An O atom (bonded to 3 In; 3.32 Å from the defect) at an O vacancy with one H 2.5 Å away (charge -1; as H on metal; the missing O was bonded to 2 In, 1 Ga and 1 Zn; the metals nearest to the vacant site are In at 1.6 Å, Ga at 1.7 Å, Zn at 2.3 Å, In at 2.6 Å and In at 3.5 Å) in amorphous mixed oxide of indium, gallium and zinc in the atomic proportions 2:3:1 was studied in HSE06 on r²SCAN geometries (remark: such values missed their lab check; a learned potential made the glass; metals trap two of the electrons, and in HSE06 such forms are almost never as stable as charge +1), where its ¹⁷O C_Q equals 4.97 MHz.